First-principles data

formula; case; theory; remark; shortest C_ads–Mo_surf bond distance [Å]
W(CO)6 adsorbed on the Mo(110)(2×1)-O surface with O in threefold hollows at 1/2 ML; adsorbed as the whole molecule, 0.89 per square nanometre; rev-vdW-DF2; at best metastable, as a reacted form is lower in r2SCAN+rVV10; 2.06